Simulation summary

With PBEsol, we obtain for Ge5Si (P-3m1) a volume of 22.4 Å³/atom.
Calculations on ordered SnS$_{1.5}$Se$_{0.5}$ (P3m1) with HSE06 yield a calculated band gap of 1.30 eV.
With HSE06, we obtain for VFeP$_{2}$S$_{6}$ (C2) (-1% biaxial strain parallel to (001)) a net moment of 0.10 μB/atom.
Calculations on K2Na2OI2 (I4/mmm) with SevenNet-l3i5 (machine-learned potential) (remark: without LO-TO splitting) yield a top optical phonon of 374 cm-1.